The reaction Si-C + CH3OH → Si-OCH3 + H-C of one molecule with one Si-C bond in hydrogenated amorphous silicon carbonitride (SiCN:H) with 39% H (modelled as Si36N22C28H54) (at one 1.89 Å bond picked for a low product, with the attacked Si bonded to 1 H, 1 N and 2 C, and the leaving C to 1 H and 3 Si at angles of 90°, 110° and 146° to the bond, with the molecule beside it, before it reacts) was studied in r2SCAN+rVV10 (remark: the glass is a bond-switching model), where its r(Si_attacked–C_leaving) equals 1.88 angstrom, its distance from the molecule-derived O to the attacked Si site equals 4.41 angstrom, its d(O_molecule–H_transferred) equals 0.97 angstrom and its distance between the leaving C and the transferred H equals 4.05 angstrom.

Within r2SCAN+rVV10, the reaction Si-C + H2 → Si-H + H-C of one molecule with one Si-C bond in non-crystalline SiC hydrogenated to 42 at.% H (cell formula Si$_{40}$C$_{44}$H$_{60}$) (at one 1.88 Å bond picked as typical, with the attacked Si bonded to 4 C, and the leaving C to 2 H and 2 Si at angles of 107°, 108° and 111° to the bond, in the product) (remark: the glass is a bond-switching model) is found to have a r(Si_attacked–C_leaving) of 3.10 angstrom, a Si···H separation of the attacked centre and the guest molecule's attacking atom of 1.47 angstrom, an interatomic distance between the reacting molecule's attacking H and the migrating H of 2.14 angstrom and a distance between the leaving C and the transferred H of 1.08 angstrom.

The reaction Si-C + NH3 → Si-NH2 + H-C of one molecule with one Si-C bond in OSG (SiCOH) with a Si-CH$_{2}$-Si to Si-O-Si ratio of 1:3 (Si$_{32}$C$_{16}$O$_{48}$H$_{32}$ cell) (cleavage product of one typical scissile bond (1.87 Å), from attack at Si bearing 2 O and 2 C, leaving-group C attached to 2 H and 2 Si at 108°, 108° and 120° to the original bond) was studied in r2SCAN+rVV10 (remark: the glass is a bond-switching model), where its r(Si_attacked–C_leaving) equals 3.13 angstrom, its distance from the molecule-derived N to the attacked Si site equals 1.72 angstrom, its d(N_molecule–H_transferred) equals 2.08 angstrom and its distance between the leaving C and the transferred H equals 1.09 angstrom.

The reaction Si-CH3 + HCl → Si-Cl + CH4 of one molecule with one Si-CH3 bond in amorphous carbon-doped silicon oxide (SiCOH) with a methyl/Si molar ratio of two thirds (represented by Si$_{27}$C$_{18}$O$_{45}$H$_{54}$) (pre-reaction complex at one representative 1.84 Å Si–C bond, attacked Si coordinated by 3 O and 1 C, leaving C by 3 H and 1 Si at 111°, 111° and 111° to that bond) was studied in r2SCAN+rVV10 (remark: the glass is a bond-switching model), where its r(Si_attacked–C_leaving) equals 1.84 angstrom, its distance from the molecule-derived Cl to the attacked Si site equals 5.21 angstrom, its d(Cl_molecule–H_transferred) equals 1.30 angstrom and its distance between the leaving C and the transferred H equals 3.19 angstrom.